First-principles data

Compound	Symmetry	Case	Method	Remark	Result	lab value
SrCu2GeS4	P3_221	-	r2SCAN meta-GGA	-	computed widest gap near the Fermi level 1.526 eV; computed gap between filled and empty levels 1.526 eV	SrCu2GeS4 (trigonal): band gap 2.8 eV
cadmium zinc sulfide Cd4ZnS5	Cm	Ag_Cd (site 4 of 4), 1 of 12 replaced	HSE06 hybrid DFT	-	computed widest gap near the Fermi level 1.901 eV; computed gap between filled and empty levels 0.000 eV	-
β-barium orthotitanate	-	Rh_Ti, 1 of 4 replaced	SCAN0	doubtful	computed widest gap near the Fermi level 3.158 eV	-
chalcopyrite zinc silicon arsenide	I-42d	Pt_Zn, 1 of 10 replaced	HSE06 hybrid DFT	-	computed widest gap near the Fermi level 0.855 eV; computed gap between filled and empty levels 0.855 eV	undoped ZnSiAs2 (chalcopyrite, I-42d): band gap 1.7 eV (298 K)